Simulation summary

interstitial H near the interface of pseudomorphic Si on Si0.75Ge0.25(001), 6.8 Å into the Si from interface 1, bonded to 2 Si at charge +1, bonded to 1 Si at charge -1 / TASK (remark: one site in one model; shallow levels aren't counted; its depth differs with its charge) / most stable defect charge state with the Fermi energy at the valence-band maximum of Si<sub>0.75</sub>Ge<sub>0.25</sub>: 1 e / lowest-energy charge state with the Fermi level at the Si<sub>0.75</sub>Ge<sub>0.25</sub> CBM: -1 e